Calculated properties

## NiAl(110) with 1.1 chlorine atoms per square nanometre on the terrace, etch step *NiCl + *Cl → NiCl2(g) (the Ni is an adatom, and takes Cl from the terrace), simulation cell with a 0.92 nm² cross-section parallel to the surface
r2SCAN+rVV10 results
remark: the saddle may be that of another motion
Ni-Cl distance at the transition state (a bond that the reaction forms): 3.33 Å
Ni-Cl distance at the transition state (a bond that the reaction breaks, shorter of two): 3.26 Å
Ni-Cl distance at the transition state (a bond that the reaction breaks, longer of two): 3.67 Å
lower bound on the transition state's imaginary frequency: 46 cm-1